Calculated properties

monoclinic Mn3NbO8 [P2, #3]
functional: r2SCAN+U
formation energy: -2.18 eV atom⁻¹